[Meep, on r2SCAN with the gap of HSE06] Mn3TeO6 (R-3), gap: HSE06, wavelength: 232, period: 94, width: 28, height: 140: wire-grid PER at 232 nm = 7.2 dB, TM transmittance of the wire-grid polarizer at 232 nm = 76 %